DFT results

Formula, Case, Method, Remark, Result
surface reaction Si3H8(ads) + Cl(ads) → SiH3SiH2SiH2(ads) + HCl(ads) on Si-terminated HfSi(210) (lattice parameters b < c < a), -, rev-vdW-DF2, a reactant or product has no intact minimum, "breaking Si-H bond distance at the TS 2.36 angstrom; H-Cl bond length in the transition state (forming bond) 1.34 angstrom; magnitude of the TS imaginary frequency with the slab atoms held fixed 302 cm⁻¹; q_ads(TS), net Bader charge -1.13 e; zero-point vibrational energy correction to the forward reaction barrier -0.04 eV"
the reaction Si3H8* → SiH3SiH2SiH2* + H* on Ni/Si-terminated NiSi(111) precovered with 6.9 Cl per nm², 1.16 nm² cell, rev-vdW-DF2, -, "breaking Si-H bond distance at the TS 2.09 angstrom; magnitude of the TS imaginary frequency with the slab atoms held fixed 493 cm⁻¹; q_ads(TS), net Bader charge 0.04 e; zero-point vibrational energy correction to the forward reaction barrier -0.09 eV"
reaction SiH2I2* → SiHI2* + H* on Si-terminated IrSi(011) (axes b < a < c) precovered with 4.4 PF3 per nm², 1.57 nm² cell, rev-vdW-DF2, "the barrier may be too low, as DFT didn't follow the whole path", "breaking Si-H bond distance at the TS 2.19 angstrom; magnitude of the TS imaginary frequency with the slab atoms held fixed 48 cm⁻¹; q_ads(TS), net Bader charge -0.38 e; zero-point vibrational energy correction to the forward reaction barrier -0.09 eV"
the reaction SiH2I2* → SiHI2* + H* on Si/Ti-terminated Ti5Si3(0001), -, rev-vdW-DF2, "the program warned about an electronic state; the barrier may be too low, as DFT didn't follow the whole path; it probably has a faster way to split", "breaking Si-H bond distance at the TS 2.57 angstrom; magnitude of the TS imaginary frequency with the slab atoms held fixed 98 cm⁻¹; q_ads(TS), net Bader charge -1.27 e; zero-point vibrational energy correction to the forward reaction barrier -0.08 eV"
"SiH3CH3* dissociation to SiH2CH3* and H* on N(CH3)2-precovered (3.7 nm⁻²), Si-terminated C54-TiSi2(111)", 1.36 nm² cell, rev-vdW-DF2, "the barrier may be too high, as the path starts above the reactants' lowest state; the layer rearranges into a higher form than its reference, and a lower one may exist", "breaking Si-H bond distance at the TS 1.65 angstrom; magnitude of the TS imaginary frequency with the slab atoms held fixed 74 cm⁻¹; q_ads(TS), net Bader charge -0.25 e; zero-point vibrational energy correction to the forward reaction barrier -0.04 eV"